Benchmark for YbHg3 (P63/mmc)

### Lattice constant a
| source | value | notes |
|---|---|---|
| r2SCAN meta-GGA | 6.602 Å | calculated |
| experiment | 6.596 Å | Ni3Sn type |

### Lattice constant c
| source | value | notes |
|---|---|---|
| r2SCAN meta-GGA | 5.015 Å | calculated |
| experiment | 5.021 Å | Ni3Sn type |